| Crystal | System | Method | Remark | ⁷¹Ga quadrupole coupling constant (C_Q) [MHz] | Asymmetry parameter η of the electric field gradient tensor |
|---|---|---|---|---|---|
| low-density amorphous InGaZnO4 (5.53 g/cm³) | Ga atom (bonded to 4 O; 3.76 Å from the defect) at an O vacancy holding one H (charge +1; as H on metal; the missing O was bonded to 2 In and 1 Zn; nearest metals In at 2.1 Å, In at 2.1 Å, Zn at 2.7 Å, Zn at 3.6 Å and Zn at 3.6 Å) | DFT-r2SCAN | such values missed their lab check; a learned potential made the glass | 19.4 | 0.47 |